DFT results

| compound | space group | theory | remark | net magnetic moment μ [μ_B/atom] |
|---|---|---|---|---|
| SmAlO3 (samarium orthoaluminate) | Imma, #74 | r2SCAN | 4f moments left out | 0.0 |
| NbNi3 | Pmmn | PBE | - | 0.0 |
| TlI2 | P-3m1, #164 | r²SCAN+rVV10 | - | 0.0 |
| PtBe | Cmcm, #63 | PBE | - | 0.0 |
| KLiMoO4 | Cc | r2SCAN | - | 0.0 |
| CaTiB4 | P6/mmm, #191 | PBE | - | 0.0 |
| TbAlCH | R-3m, #166 | r2SCAN | 4f moments left out | 0.0 |
| RaBe3O4 | P1, #1 | r²SCAN+rVV10 | - | 0.0 |
| delafossite CuGaO2 | R-3m | r²SCAN+rVV10 | - | 0.0 |
| CeAs | Fm-3m | r2SCAN | the magnetic order is undecided | 0.0 |
| GdBeB | P-6m2 | r2SCAN | - | 2.4 |
| Ni5GeTe2 | I4/mmm, #139 | r²SCAN+rVV10 | the magnetic order is undecided | 0.0 |
| Th2HfTe3S3 | P-62m, #189 | r²SCAN+rVV10 | - | 0.0 |
| NpNi2BN | Cmcm, #63 | r2SCAN | the magnetic order is undecided | 0.7 |
| Mn4CoSb4 | Pmm2, #25 | r2SCAN | - | 1.8 |
| cubic perovskite KPaO3 | - | r2SCAN | - | 0.0 |
| Na3TbCl6 | Pca2_1, #29 | r2SCAN | 4f moments left out | 0.0 |
| La2LuYO6 | P2_1/c, #14 | r2SCAN | - | 0.0 |
| Ni6Co3S8 | R-3m, #166 | PBE | - | 0.1 |
| KNa2AuO2 | Pnnm, #58 | r2SCAN | - | 0.0 |
| TiNb4Ge3 | I4/mcm, #140 | r2SCAN | - | 0.0 |
| La2Ir3Ga | R-3m | r2SCAN | - | 0.0 |
| LaPtGa | P-62m, #189 | BEEF-vdW | - | 0.0 |
| SrCd2Br6 | R-3, #148 | rev-vdW-DF2 | - | 0.0 |
| MgCuAl | Imma, #74 | r2SCAN | - | 0.0 |
| LuIn | P4/mmm, #123 | PBE | - | 0.0 |
| Ni3Pd2Sb6 | P3m1, #156 | r2SCAN | - | 0.0 |
| HfNF | R-3m, #166 | r2SCAN | - | 0.0 |
| RbPd2Ge2 | I4/mmm, #139 | r2SCAN | - | 0.0 |
| NaBaThF7 | P2_1/m, #11 | LDA | - | 0.0 |
| La2RhSi2 | C2/m | r2SCAN | - | 0.0 |
| BaLa2O2F4 | P4/nmm | r²SCAN+rVV10 | - | 0.0 |